Simulation summary

[r2SCAN meta-GGA] (110)-oriented B2 ZrOs surface: vacuum work function = 4.34 eV
[r2SCAN meta-GGA] (001)-oriented Sc2Au surface (space group No. 62): vacuum work function = 3.02 eV
[r2SCAN+rVV10] (331)-oriented HfAu2Zn surface (space group No. 225): vacuum work function = 4.58 eV
[r2SCAN meta-GGA] (101)-oriented Zr2Ir2Zn surface (space group No. 71): vacuum work function = 3.47 eV
[r2SCAN+rVV10] (131)-oriented LaRhSn2 surface (space group No. 63): vacuum work function = 4.00 eV
[r2SCAN meta-GGA] (110)-oriented LiIrIn2 surface (space group No. 225): vacuum work function = 4.26 eV
[r2SCAN+rVV10] (001)-oriented BaIr2Ge2 surface (space group No. 139): vacuum work function = 1.55 eV
[r2SCAN meta-GGA] (001)-oriented Sc2Au3 surface (space group No. 139): vacuum work function = 4.66 eV
[r2SCAN+rVV10] (10-11)-oriented hexagonal TiB2 surface: vacuum work function = 4.59 eV; vs experiment: TiB2 (P6/mmm): work function = 4.19 eV
[r2SCAN+rVV10] (110)-oriented LaOs4B4 surface (space group No. 86), alternate slab termination: vacuum work function = 3.36 eV
[r2SCAN+rVV10] CeOs2B2 (space group Fddd), (010) surface: vacuum work function = 4.06 eV
[r2SCAN+rVV10] (211)-oriented HfCu2Zn surface (space group No. 225): vacuum work function = 4.23 eV
[r2SCAN+rVV10] (103)-oriented CaCo2Si2 surface (space group No. 139), non-spin-polarized: vacuum work function = 3.92 eV
[r2SCAN meta-GGA] (101)-oriented Zr2Ir2Cd surface (space group No. 71): vacuum work function = 3.41 eV
[r2SCAN meta-GGA] LiSc2Re (space group Fm-3m), (110) surface: vacuum work function = 3.70 eV
[r2SCAN+rVV10] (111)-oriented LaOs2B2 surface (space group No. 70): vacuum work function = 3.07 eV